| crystal | system | theory | remark | result |
|---|---|---|---|---|
| a shorted capacitor of polar (Pca21) Hf0.5Zr0.5O2 (001) between W(110) electrodes | 8 cation planes thick, ordered alloy, bcc W strained to fit the film, abrupt single-domain model, polarization counted from cubic fluorite, with 1/2 O removed and 1/2 F added for each outermost cation at its top interface, polarized away from the top interface | PBEsol on r2SCAN+rVV10 geometries | not checked against measurements; includes any change in the interface's reconstruction | energy change from the stoichiometric interface (relative to O2 and F2 at 0 K, uncorrected) 0.63 eV per O replaced |
| polar Pca2_1 Hf0.5Zr0.5O2(111) slab between the (0001) faces of two ruthenium electrodes shorted together | 6 cation planes thick, ordered alloy, hcp Ru strained to fit the film, abrupt single-domain model, polarization counted from cubic fluorite, with 1/2 O removed and 1/2 N added for each outermost cation at its top interface, polarized away from the top interface | PBEsol with a finer k-mesh on r2SCAN+rVV10 geometries | not checked against measurements; includes any change in the interface's reconstruction | energy change from the stoichiometric interface (relative to O2 and N2 at 0 K, uncorrected) 2.09 eV per O replaced |
| a shorted capacitor of polar (Pca21) Hf0.5Zr0.5O2 (001) between Mo(110) electrodes | 8 cation planes thick, ordered alloy, bcc Mo strained to fit the film, abrupt single-domain model, polarization counted from cubic fluorite, with 1/2 O removed and 1/2 N added for each outermost cation at its top interface, polarized away from the top interface | RPBE on r2SCAN+rVV10 geometries | not checked against measurements; includes any change in the interface's reconstruction | energy change from the stoichiometric interface (relative to O2 and N2 at 0 K, uncorrected) 2.11 eV per O replaced |